Simulation summary

La2Pd4Al3Sn in P-4m2
functional: DFT (r2SCAN)
mean Bader basin volume (La): 22.3 Å³
mean Bader basin volume (Pd): 26.7 Å³
mean Bader basin volume (Al): 10.4 Å³
mean Bader basin volume (Sn): 22.0 Å³

monoclinic C4NbTa5 in C2/m
functional: DFT (r2SCAN)
mean Bader basin volume (Ta): 14.7 Å³
mean Bader basin volume (Nb): 10.4 Å³
mean Bader basin volume (C): 11.2 Å³

tetragonal GeMoSi in P4/nmm
functional: DFT (r2SCAN)
mean Bader basin volume (Mo): 15.1 Å³
mean Bader basin volume (Ge): 16.6 Å³
mean Bader basin volume (Si): 13.3 Å³

hexagonal AlC2Hf4P in P-6m2
functional: DFT (r2SCAN)
mean Bader basin volume (Hf): 13.2 Å³
mean Bader basin volume (Al): 24.8 Å³
mean Bader basin volume (C): 14.4 Å³
mean Bader basin volume (P): 20.6 Å³

orthorhombic Co5MgY12 in Immm
functional: DFT (r2SCAN)
mean Bader basin volume (Y): 21.7 Å³
mean Bader basin volume (Mg): 39.3 Å³
mean Bader basin volume (Co): 28.6 Å³

orthorhombic Ni2RhV in Pmmn
functional: DFT (r2SCAN)
mean Bader basin volume (V): 9.1 Å³
mean Bader basin volume (Ni): 11.3 Å³
mean Bader basin volume (Rh): 15.4 Å³

orthorhombic Au2BaLa in Pmn2_1
functional: DFT (r2SCAN)
mean Bader basin volume (Ba): 29.1 Å³
mean Bader basin volume (La): 24.3 Å³
mean Bader basin volume (Au): 34.0 Å³

orthorhombic Mn3Ta2Ti3 in Immm
functional: DFT (r2SCAN)
mean Bader basin volume (Ti): 11.3 Å³
mean Bader basin volume (Ta): 18.6 Å³
mean Bader basin volume (Mn): 17.5 Å³

IrPt in P4/nmm
functional: DFT (r2SCAN)
mean Bader basin volume (Ir): 14.1 Å³
mean Bader basin volume (Pt): 15.4 Å³

C4H12AgNSe5 in Cc
functional: r2SCAN+rVV10
mean Bader basin volume (Ag): 22.2 Å³
mean Bader basin volume (C): 9.4 Å³
mean Bader basin volume (N): 7.3 Å³
mean Bader basin volume (H): 6.1 Å³
mean Bader basin volume (Se): 32.2 Å³

monoclinic AsAuOS in P2_1
functional: DFT (r2SCAN)
mean Bader basin volume (Au): 29.3 Å³
mean Bader basin volume (As): 19.2 Å³
mean Bader basin volume (O): 16.5 Å³
mean Bader basin volume (S): 23.5 Å³

monoclinic RuSb6Zn in C2/m
functional: r2SCAN+rVV10
mean Bader basin volume (Ru): 19.8 Å³
mean Bader basin volume (Zn): 16.0 Å³
mean Bader basin volume (Sb): 28.8 Å³

YScPd4Al2 in P-6m2
functional: DFT (r2SCAN)
mean Bader basin volume (Y): 15.1 Å³
mean Bader basin volume (Sc): 11.1 Å³
mean Bader basin volume (Pd): 24.3 Å³
mean Bader basin volume (Al): 9.6 Å³

orthorhombic C2GaV4 in Cmcm
functional: DFT (r2SCAN)
mean Bader basin volume (V): 9.6 Å³
mean Bader basin volume (Ga): 17.7 Å³
mean Bader basin volume (C): 11.2 Å³

trigonal P2Pt2SrY in P-3m1
functional: DFT (r2SCAN)
mean Bader basin volume (Sr): 18.1 Å³
mean Bader basin volume (Y): 14.3 Å³
mean Bader basin volume (Pt): 24.6 Å³
mean Bader basin volume (P): 20.6 Å³

cubic MoRhTa2 in Fm-3m
functional: DFT (r2SCAN)
mean Bader basin volume (Ta): 14.3 Å³
mean Bader basin volume (Mo): 17.6 Å³
mean Bader basin volume (Rh): 18.6 Å³